Simulation summary

CuRuHf2 [Fm-3m], -1.6% uniaxial strain parallel to [110]
functional: DFT-r2SCAN
remark: without LO-TO splitting
highest zone-center phonon frequency: 167 cm-1

CdGeP2 chalcopyrite, -2% isotropic strain within the (110) plane
functional: DFT-PBEsol
remark: without LO-TO splitting
highest zone-center phonon frequency: 392 cm-1

Be3Cd5Se4Te4 [R3m]
functional: MACE-MPA-0 (machine-learned potential)
remark: without LO-TO splitting
highest zone-center phonon frequency: 515 cm-1

ZnNaCs2F6 [Fm-3m]
functional: DFT-r2SCAN
remark: without LO-TO splitting
highest zone-center phonon frequency: 408 cm-1

GaInSe3 [P2_1/m]
functional: DFT (LDA)
remark: without LO-TO splitting
highest zone-center phonon frequency: 273 cm-1

ordered WSe1.5Te0.5 [P3m1], (0001) in-plane biaxial strain of +3%, no out-of-plane cell relaxation
functional: r2SCAN+rVV10
remark: without LO-TO splitting
highest zone-center phonon frequency: 291 cm-1

SrSiN2 [I-42d], on the lattice of SrGeN2
functional: DFT-HSE06
remark: without LO-TO splitting
highest zone-center phonon frequency: 876 cm-1

AlNaS2 [C2/c]
functional: MACE-MPA-0 (machine-learned potential)
remark: without LO-TO splitting
highest zone-center phonon frequency: 477 cm-1

RuFeCaGe2 [I-4m2]
functional: DFT-r2SCAN
remark: without LO-TO splitting
highest zone-center phonon frequency: 263 cm-1

BeGeN2 [I-42d], +1.6% biaxial strain in the (100) plane
functional: DFT-PBEsol
remark: without LO-TO splitting
highest zone-center phonon frequency: 762 cm-1

KCsSe [P4_2/mmc], at the lattice parameters of CsRbSe
functional: DFT-PBEsol
remark: without LO-TO splitting
highest zone-center phonon frequency: 110 cm-1

SnFBr [C2/m], P = 8 GPa
functional: DFT (LDA)
remark: without LO-TO splitting
highest zone-center phonon frequency: 286 cm-1

Y2SbO2 [I4/mmm]
functional: DFT-PBEsol
remark: without LO-TO splitting
highest zone-center phonon frequency: 545 cm-1

chalcopyrite-type SnZnSb2, (001) in-plane biaxial strain of +3.6%, no out-of-plane cell relaxation
functional: DFT-r2SCAN
remark: without LO-TO splitting
highest zone-center phonon frequency: 176 cm-1

Ge2Bi2Te5 [R3m]
functional: rev-vdW-DF2
remark: without LO-TO splitting
highest zone-center phonon frequency: 174 cm-1

ZnMg2PbSe4 [Pm]
functional: PET-MAD-S 1.6 (machine-learned potential)
remark: without LO-TO splitting
highest zone-center phonon frequency: 284 cm-1